gaseous InClI, name: chloroiodoindium | binary-encounter-Bethe (BEB) theory on Hartree-Fock orbitals with an ωB97M-V threshold (remark: not checked against measurements) | k<sub>iz</sub> (Maxwellian, T<sub>e</sub> = 2 eV) 5.5e-16 m³/s | k<sub>iz</sub> (Maxwellian, T<sub>e</sub> = 3 eV) 4e-15 m³/s | k<sub>iz</sub> (Maxwellian, T<sub>e</sub> = 5 eV) 2.3e-14 m³/s | k<sub>iz</sub> (Maxwellian, T<sub>e</sub> = 10 eV) 1e-13 m³/s
polar orthorhombic (Pca21) HfO2 with Nd on 12.5% of the cation sites and compensating vacancies on 3.12% of the O sites, stress-free, one quasi-random Hf28Nd4O62 cell | r2SCAN+rVV10 (remark: not checked against measurements; the polar phase is strongly distorted) | Hill average of the bulk modulus, K<sub>H</sub> 204 GPa | Hill average of the shear modulus, μ<sub>H</sub> 93 GPa
a-InGaZnO<sub>4</sub> (cooling rate 3 K/ps), H atom (neighbours Zn at 1.82 Å (which has 4 O); nearest O at 2.52 and 2.54 Å) with the most spin in its sphere at interstitial H (charge 0; as H on metal; nearest metals Zn at 1.8 Å, Ga at 2.7 Å, Zn at 2.8 Å, Ga at 3.1 Å and Ga at 3.2 Å) | HSE06 on r2SCAN geometries (remark: a learned potential made the glass; this form is never the stable one in HSE06) | ¹H Fermi contact hyperfine coupling 1210 MHz | principal value of A(¹H) with the smallest magnitude 1208 MHz | ¹H A-tensor principal value (middle by absolute value) 1210 MHz | largest-magnitude eigenvalue of the ¹H hyperfine matrix 1213 MHz
amorphous In-Ga-Zn oxide (In:Ga:Zn = 4:1:1), In atom (bonded to 4 O; to 6 O without the defect; 2.98 Å from the defect) at an O vacancy holding two H (charge 0; as two H on metals; the missing O was bonded to 3 In and 1 Zn; nearest metals In at 2.1 Å, In at 2.1 Å, In at 2.1 Å, In at 3.3 Å and In at 3.8 Å) | LAK on r2SCAN geometries (remark: such values missed their lab check, which had only other elements; a learned potential made the glass; includes a lasting rearrangement of the glass; the sign means little, as η is near 1) | ¹¹⁵In C_Q -295 MHz
pair of neutral Be and Y atoms in vacuum, lowest electronic state found | scalar-relativistic r2SCAN | highest occupied molecular orbital (HOMO) energy at r = 0.8 Å -4.54 eV | highest occupied molecular orbital (HOMO) energy at r = 0.9 Å -4.45 eV | highest occupied molecular orbital (HOMO) energy at r = 1 Å -4.34 eV | highest occupied molecular orbital (HOMO) energy at r = 1.1 Å -4.25 eV | highest occupied molecular orbital (HOMO) energy at r = 1.2 Å -4.18 eV | highest occupied molecular orbital (HOMO) energy at r = 1.3 Å -4.15 eV
amorphous Ga<sub>2</sub>O<sub>3</sub>, O atom (bonded to 3 Ga; 3.17 Å from the defect) at an O vacancy holding one H (charge +1; as H on metal; the missing O was bonded to 3 Ga; nearest metals Ga at 1.7 Å, Ga at 2.0 Å, Ga at 2.0 Å, Ga at 2.9 Å and Ga at 3.1 Å) | LAK on r2SCAN geometries (remark: such values missed their lab check; a learned potential made the glass) | C_Q (e²qQ/h) of ¹⁷O 4.90 MHz
post-reaction complex for the gas-phase ligand metathesis PtF<sub>6</sub> + Al(CH<sub>3</sub>)<sub>3</sub> → Pt(CH<sub>3</sub>)F<sub>5</sub> + Al(CH<sub>3</sub>)<sub>2</sub>F, triplet | ωB97X-D3(BJ) | Al-F internuclear distance for the bond formed in going from reactants to products 1.65 Å | Mayer bond order of the Al–F bond formed in the reaction 1.12
Sn-doped m-ZrO<sub>2</sub> (P21/c), 12.5 cat% Sn, stress-free, one quasi-random Zr28Sn4O64 cell | r2SCAN+rVV10 | monoclinic angle β 98.8 ° | average volume per cation 35.03 Å^3
gas-phase ion-pair formation e⁻ + SH(NMe2) → S(NMe2)⁺ + H⁻ + e⁻ | r2SCAN-D4//ωB97X-D3(BJ) (remark: not checked against measurements) | thermochemical threshold E<sub>th</sub>(0 K) 9.91 eV
wurtzite AlN alloyed with Be and Sn at 4.17% and 4.17% of the cation sites, respectively, stress-free, one quasi-random Al44Be2Sn2N48 cell | HSE06 (remark: this method missed its lab check) | computed energy gap (counting any defect levels) 4.83 eV
Ru(C<sub>2</sub>H<sub>5</sub>)/Ru(0001) adsorption system | optB88-vdW//rev-vdW-DF2 (remark: the same calculation in rev-vdW-DF2 missed its lab check) | ΔE<sub>f</sub> (vs. Ru(s), CH<sub>4</sub>(g), H<sub>2</sub>(g)) 1.95 eV
clean Si-Co-Si trilayer-terminated CoSi<sub>2</sub>(111), Cl atom (in ClHSi; bonded to Si) of reacted SiH2Cl2 (split into ClH2Si (on Co and Si) and Cl (on Co and Si)), coverage 0.91 per nm² | RPBE ΔSCF on r2SCAN+rVV10 geometries (remark: not checked against measurements; other products may be lower) | Cl 2p3/2 XPS chemical shift referenced to Cl bonded to Si in the free SiH<sub>2</sub>Cl<sub>2</sub> molecule after addition of the adsorbate-free surface's work function -2.18 eV
freestanding ZrO<sub>2</sub> membrane with (110) faces and 6 cation layers, derived from the tetragonal P42/nmc polymorph, indexed on a 3.6 × 3.6 × 5.2 Å cell, at -1.5% biaxial strain, bare | r2SCAN+rVV10 (remark: not checked against measurements; it may have no barrier to the lower form; only metastable) | distance between cation planes 1 and 2, counting inward from the surface (average of top and bottom faces) 2.624 Å | distance between cation planes 2 and 3, counting inward from the surface (average of top and bottom faces) 2.584 Å | distance between cation planes 3 and 4, counting inward from the surface (average of top and bottom faces) 2.574 Å
the gas-phase dissociative ionization e⁻ + ReOBr → ReBr + O⁺ + 2 e⁻ | ωB97M-V//ωB97X-D3(BJ) (remark: not checked against measurements; unsure, as CCSD(T) disagrees; includes a large, rough spin-orbit shift; a ground state's spin is unsure) | thermochemical threshold E<sub>th</sub>(0 K) 20.51 eV
non-crystalline Ga-Zn oxide of metal composition Ga:Zn = 2:1, O atom (neighbours Ga at 1.84 Å (which has 4 O), Ga at 1.85 Å (3 O), Zn at 1.97 Å (4 O); 2.59 Å from the defect) at an O vacancy (charge +1; the missing O was bonded to 2 Ga and 1 Zn; nearest metals Ga at 1.8 Å, Zn at 2.4 Å, Ga at 3.0 Å, Ga at 3.1 Å and Ga at 3.2 Å) | HSE06 on r2SCAN geometries (remark: not checked against measurements; a learned potential made the glass; this form is never the stable one in HSE06) | A<sub>iso</sub>(¹⁷O) -63.3 MHz | oxygen-17 principal hyperfine parameter A of smallest magnitude -51.0 MHz | intermediate-magnitude principal value of the ¹⁷O hyperfine tensor -51.8 MHz | ¹⁷O hyperfine tensor eigenvalue of greatest magnitude -87.1 MHz
Cl-covered Si(001)-2×1, band of the Si-Cl stretch of Cl bonded to Si (one mode per cell) at the reacting site before the step H(g) + Cl* → HCl(g) (at a surface Si atom), 2.4 nm² cell | r2SCAN+rVV10 | ν̃_harm 549 cm⁻¹
Mo(HBr)(NH<sub>2</sub>)Br<sub>2</sub>* on the Mo/N-terminated β-Mo<sub>2</sub>N(001) surface | optB88-vdW//rev-vdW-DF2 (remark: the same calculation in rev-vdW-DF2 missed its lab check; some starts fell apart, so it may be short-lived) | E<sub>f</sub> (vs. Mo(s), HBr(g), NH<sub>3</sub>(g), H<sub>2</sub>(g)) -4.69 eV
unimolecular decomposition of SCl<sub>2</sub>(g) to SCl(g) and Cl(g) | ωB97M-V//ωB97X-D3(BJ) (remark: not checked against measurements) | bond strength (BDE, 0 K) 2.62 eV
wurtzite AlN [P63mc], Ge on N's site, net spin 2 μB at charge +1 and 1 μB at charge 0 | HISS | mass-weighted structural difference ΔQ = (Σ m<sub>i</sub> ΔR_i²)^½ between charge states +1 and 0 1.66 amu^½ Å | largest single-atom relaxation between charge states +1 and 0 0.22 Å
GaSb [No. 216], Tl_Ga at the (111) CTB, a rotation twin, charge 0 | PBEsol on r2SCAN geometries (remark: not checked against measurements) | ΔE<sub>seg</sub> (site adjacent to the fault plane, nearest position, negative = segregation favored) -0.026 eV
adsorbate-free Cu(111), C atom (in C3H7Cl2Si; bonded to 2 H and 2 C) of reacted Si(nPr)Cl3 (split into C3H7Cl2Si (on Cu) and Cl (on Cu)), coverage 1.14 per nm² | RPBE ΔSCF on r2SCAN+rVV10 geometries (remark: not checked against measurements; other products may be lower) | core-level C 1s binding-energy shift (relative to C bonded to 2 H and 2 C in gaseous Si(nPr)Cl3, after adding the adsorbate-free surface's work function) -1.97 eV
the reaction Al(CH3)F* → AlF* + CH3* on Rh(111) | optB88-vdW//rev-vdW-DF2 (remark: this method puts whole depositions too far uphill) | energy of reaction with all species adsorbed separately -0.11 eV
gaseous VO2(OH), name: hydroxodioxovanadium | PBE0-D3(BJ)//ωB97X-D3(BJ) (remark: not checked against measurements) | electron affinity at the fixed neutral geometry 2.18 eV | EA_adiab 2.51 eV
SiO<sub>2</sub> on (001)-oriented Si<sub>0.75</sub>Ge<sub>0.25</sub> strained to match the silicon lattice, model's 2 Si atoms bonded to two Si, one Ge and one H in the Si0.75Ge0.25 in a stack | PBEsol on HSE06 geometries (remark: atoms' shifts narrowly missed their lab check; one small model of the interface; the alloy is an ordered stand-in; the frozen core made Si's shifts 12% too large in test molecules) | average initial-state Si 2p core-level shift relative to the mean binding energy inside the Si<sub>0.75</sub>Ge<sub>0.25</sub> -0.36 eV | lower end of the range of initial-state Si 2p binding energy shifts from the average line inside the Si<sub>0.75</sub>Ge<sub>0.25</sub> -0.40 eV | max. initial-state Si 2p CLS (vs. Si<sub>0.75</sub>Ge<sub>0.25</sub>-interior average) -0.31 eV